Computed values

* Pb2SbVO6 in Amm2: DFT (PBEsol) maximum first-shell bond length around oxygen 2.074 Å
* germanium dioxide (GeO2), 2D sheet: hybrid DFT (HSE06) calculated smallest direct gap 4.985 eV